Simulation summary

1. In2LaSbTe6 (space group Pm, #6): LDA heat of formation -0.5 eV atom⁻¹
2. HfInSc2 (space group P4/mmm, #123): MS1 heat of formation -0.3 eV atom⁻¹
3. InS3Sc (space group P2_1/m, #11): PET-OMat-S+D3(BJ) (machine-learned potential) heat of formation -1.3 eV atom⁻¹
4. Ba2OSc2Si2 (space group I4/mmm, #139): HSE06 (remark: doubtful: it includes the strain energy of another functional's geometry) heat of formation -1.4 eV atom⁻¹
5. Br6CaPb2 (space group R-3m, #166): r2SCAN (remark: doubtful: it includes the strain energy of another functional's geometry) heat of formation -1.6 eV atom⁻¹
6. Ge2Ir3Mn3Mo3Si (space group Imm2, #44): r2SCAN (remark: doubtful) heat of formation -0.3 eV atom⁻¹
7. Al2Ga2N3P (space group Cm, #8): HSE06 heat of formation -0.7 eV atom⁻¹
8. IInO6Ra (space group P312, #149): r2SCAN heat of formation -1.5 eV atom⁻¹
9. chalcopyrite GeN2Zn: WC heat of formation -0.5 eV atom⁻¹
10. ClIRb (space group P-1, #2): r2SCAN+D3(BJ) (remark: doubtful: it includes the strain energy of another functional's geometry) heat of formation -1.6 eV atom⁻¹
11. As4CaLa2Pd4Sr (space group C2/m, #12): r2SCAN+SOC (remark: doubtful: it includes the strain energy of another functional's geometry) heat of formation -1.3 eV atom⁻¹
12. S4Se2Sn3 (space group P3m1, #156): MS-PBEl (remark: doubtful: it includes the strain energy of another functional's geometry) heat of formation -0.3 eV atom⁻¹
13. Cu2Te4VY (space group P2/m, #10): PBEsol heat of formation -0.5 eV atom⁻¹
14. Mo2Si4TaTi (space group Pm, #6): r2SCAN heat of formation -0.4 eV atom⁻¹
15. In4PAsSb2 (space group R3m): HSE06 heat of formation -0.2 eV atom⁻¹
16. CHfMo2N2 (space group I4mm, #107): optPBE-vdW heat of formation -0.7 eV atom⁻¹